Relaxed structures from a DFT study of an ordered monolayer of the aminosilane C10H12F5NSi (O-H* + R-SiMe2(NMe2) → O-SiMe2R* + HNMe2, R = pentafluorophenyl) on 4H-SiC(0001), with one OH on each top Si atom

They can include metastable forms, forms that only their symmetry keeps from distorting, and reference structures, such as a clean host or a free molecule. Many lattices were held, and may come from another functional. Learned potentials proposed many of the starting structures, and made any amorphous part.

A slab (32 C, 5 F, 17 H, 6 O and 25 Si atoms), relaxed in rev-vdW-DF2 with the first 18 atoms held:
85
Lattice="-5.3259 6.1498 0 -5.3259 -3.0749 0 0 0 42" pbc="T T F"
H -2.663 -1.537 1
H -5.326 0 1
H 0 0 1
H -7.989 1.538 1
H -2.663 1.538 1
H -5.326 3.075 1
C -2.663 -1.538 2.098
C -5.326 0 2.098
C 0 0 2.098
C -7.989 1.537 2.098
C -2.663 1.537 2.098
C -5.326 3.075 2.098
Si -4.438 -1.538 2.729
Si -7.101 0 2.729
Si -1.775 0 2.729
Si -4.438 1.537 2.729
Si -7.101 3.075 2.729
Si -4.438 4.612 2.729
C -4.438 -1.539 4.626
C -7.101 0 4.628
C -1.774 -0.002 4.627
C -4.439 1.539 4.623
C -7.102 3.076 4.622
C -4.438 4.615 4.622
Si -5.323 0 5.258
Si -7.99 1.541 5.257
Si -2.664 1.533 5.259
Si -5.327 3.08 5.253
Si -7.989 4.611 5.262
Si -5.325 6.149 5.267
C -5.319 0 7.149
C -7.99 1.541 7.147
C -2.666 1.528 7.149
C -5.328 3.084 7.14
C -7.989 4.607 7.155
C -5.325 6.148 7.165
Si -6.216 -1.532 7.785
Si -3.546 -0.016 7.807
Si -6.208 1.544 7.768
Si -8.873 3.078 7.812
Si -3.552 3.072 7.768
Si -6.223 4.612 7.807
C -6.213 -1.521 9.675
C -3.538 -0.027 9.724
C -6.197 1.556 9.651
C -8.868 3.073 9.733
C -3.544 3.069 9.655
C -6.226 4.616 9.716
Si -5.33 -3.06 10.304
Si -5.32 0.02 10.288
Si -7.959 1.518 10.259
Si -2.656 1.535 10.279
Si -5.303 3.087 10.28
Si -7.98 4.594 10.432
O -5.27 0.142 11.943
O -7.783 1.405 11.911
O -2.582 1.513 11.948
O -5.105 3.1 11.942
O -5.331 -2.98 11.95
O -7.896 4.532 12.106
H -6.124 0.482 12.303
H -0.821 0.507 12.309
H -8.621 1.136 12.35
H -3.472 1.405 12.354
H -5.921 3.231 12.466
H -5.253 -1.399 13.837
Si -2.725 -1.438 13.772
F -9.35 1.915 13.911
H -1.984 0.892 14.099
C -4.422 -1.031 14.433
H -0.603 -0.216 14.369
C -1.678 -0.085 14.493
H -4.498 0.068 14.486
C -8.221 1.94 14.671
C -7.467 3.113 14.725
F -3.341 2.723 15.153
C -7.925 0.763 15.347
H -4.501 -1.426 15.46
H -1.895 -0.075 15.576
C -6.414 3.05 15.652
F -5.637 4.13 15.926
C -6.855 0.748 16.235
C -6.107 1.91 16.399
F -6.565 -0.36 16.941
F -5.096 1.926 17.296

A slab (32 C, 5 F, 17 H, 6 O and 25 Si atoms), relaxed in rev-vdW-DF2 with the first 18 atoms held:
85
Lattice="-5.3259 6.1498 0 -5.3259 -3.0749 0 0 0 42" pbc="T T F"
H -2.663 -1.537 1
H -5.326 0 1
H 0 0 1
H -7.989 1.538 1
H -2.663 1.538 1
H -5.326 3.075 1
C -2.663 -1.538 2.098
C -5.326 0 2.098
C 0 0 2.098
C -7.989 1.537 2.098
C -2.663 1.537 2.098
C -5.326 3.075 2.098
Si -4.438 -1.538 2.729
Si -7.101 0 2.729
Si -1.775 0 2.729
Si -4.438 1.537 2.729
Si -7.101 3.075 2.729
Si -4.438 4.612 2.729
C -4.438 -1.537 4.628
C -7.101 0.001 4.623
C -1.776 0.001 4.623
C -4.439 1.539 4.623
C -7.101 3.075 4.627
C -4.436 4.61 4.627
Si -2.661 -1.536 5.259
Si -5.327 0.004 5.258
Si -7.986 1.535 5.265
Si -2.665 1.54 5.255
Si -5.327 3.074 5.263
Si -5.327 6.146 5.257
C -5.327 0.005 7.15
C -2.666 1.542 7.144
C -5.328 6.141 7.146
C -2.659 -1.536 7.151
C -7.985 1.533 7.16
C -5.327 3.072 7.156
Si -6.212 -1.541 7.767
Si -3.55 0.004 7.78
Si -6.21 1.543 7.814
Si -8.876 3.076 7.779
Si -3.559 3.074 7.802
Si -6.211 4.601 7.805
C -6.204 -1.545 9.65
C -3.546 0.012 9.677
C -6.204 1.543 9.737
C -8.871 3.08 9.663
C -3.559 3.073 9.706
C -6.207 4.595 9.721
Si -2.664 -1.532 10.293
Si -5.317 -0.016 10.281
Si -7.993 1.545 10.306
Si -2.637 1.544 10.271
Si -10.635 3.072 10.273
Si -5.314 3.076 10.417
O -2.649 -1.482 11.949
O -5.24 -0.123 11.948
O -2.39 1.561 11.925
O -10.489 3.057 11.933
O -8.009 1.574 11.957
O -5.229 3.107 12.085
H -3.515 -1.192 12.318
H -6.077 -0.499 12.317
H -8.759 2.099 12.318
H -0.693 -0.131 12.403
H -3.169 1.617 12.51
Si -5.337 2.955 13.744
H -4.524 0.626 13.864
F -1.436 -0.397 14.062
H -7.786 3.354 14.054
H -7.347 1.618 14.155
C -4.266 1.557 14.386
H -3.179 1.707 14.369
C -7.033 2.638 14.407
C -4.883 4.5 14.856
C -5.698 5.633 14.914
H -4.533 1.428 15.449
H -6.934 2.721 15.502
F -6.347 -1.452 15.746
C -5.55 -2.542 15.813
C -3.945 4.45 15.895
F -3.069 3.419 16.016
C -4.584 -2.637 16.811
C -9.123 2.37 16.863
F -4.416 -1.642 17.702
F -8.162 2.265 17.808

A slab (24 C, 12 H, 6 O and 24 Si atoms), relaxed in rev-vdW-DF2 with the first 18 atoms held:
66
Lattice="-5.3259 6.1498 0 -5.3259 -3.0749 0 0 0 42" pbc="T T F"
H -2.663 -1.537 1
H -5.326 0 1
H 0 0 1
H -7.989 1.538 1
H -2.663 1.538 1
H -5.326 3.075 1
C -2.663 -1.538 2.098
C -5.326 0 2.098
C 0 0 2.098
C -7.989 1.537 2.098
C -2.663 1.537 2.098
C -5.326 3.075 2.098
Si -4.438 -1.538 2.729
Si -7.101 0 2.729
Si -1.775 0 2.729
Si -4.438 1.537 2.729
Si -7.101 3.075 2.729
Si -4.438 4.612 2.729
C -4.44 -1.537 4.624
C -7.101 0.001 4.625
C -1.776 0 4.625
C -4.438 1.538 4.624
C -7.1 3.076 4.625
C -4.437 4.614 4.626
Si -2.665 -1.539 5.259
Si -5.326 0.002 5.26
Si -0.001 0.001 5.259
Si -7.987 1.539 5.262
Si -2.663 1.538 5.259
Si -5.325 3.076 5.26
C -0.003 0 7.15
C -2.663 1.538 7.149
C -7.993 4.607 7.15
C -5.325 0.002 7.151
C -7.984 1.539 7.155
C -5.323 3.077 7.151
Si -6.215 -1.535 7.789
Si -3.549 -0.002 7.787
Si -6.207 1.541 7.797
Si -8.883 3.07 7.794
Si -3.547 3.077 7.792
Si -6.218 4.612 7.788
C -6.214 -1.528 9.69
C -3.546 -0.001 9.684
C -6.2 1.547 9.706
C -8.891 3.065 9.7
C -3.543 3.082 9.691
C -6.226 4.614 9.681
Si -2.677 -1.543 10.309
Si -5.317 0.008 10.303
Si -0.018 0 10.304
Si -7.979 1.545 10.313
Si -2.66 1.541 10.301
Si -5.32 3.093 10.317
O -2.759 -1.523 11.976
O -0.03 -0.005 11.978
O -5.32 0.101 11.974
O -2.563 1.509 11.967
O -7.981 1.659 11.98
O -5.315 3.091 11.98
H -0.924 0.184 12.345
H -4.885 -0.667 12.404
H -7.25 1.165 12.412
H -3.435 1.446 12.411
H -8.011 3.722 12.359
H -5.069 3.956 12.374
